SrSc2In3 in P4/mmm
functional: PBEsol
formation energy: -0.46 eV atom⁻¹

intermetallic W2CrMo3 in Amm2, #38
functional: revTPSS
remark: doubtful: it includes the strain energy of another functional's geometry
formation energy: 0.06 eV atom⁻¹

lithium magnesium mercury arsenide LiMgHgAs in F-43m, #216
functional: r2SCAN+D3(BJ)
remark: doubtful: it includes the strain energy of another functional's geometry
formation energy: -0.44 eV atom⁻¹

yttrium scandium indium nitride Y3Sc2InN6 in Cmmm, #65
functional: SG4
formation energy: -1.44 eV atom⁻¹

intermetallic NbNi2 in Cmcm, #63
functional: MACE-MPA-0 (machine-learned potential)
formation energy: -0.26 eV atom⁻¹

lanthanum vanadium oxide LaVO4 in I4_1/a, #88, initial space group I41/a
functional: LDA
formation energy: -3.33 eV atom⁻¹

intermetallic SrInSn in P6_3mc, #186
functional: r2SCAN+rVV10+SOC
formation energy: -0.54 eV atom⁻¹

intermetallic IrCu3 in I4/mmm, #139
functional: r2SCAN
formation energy: 0.14 eV atom⁻¹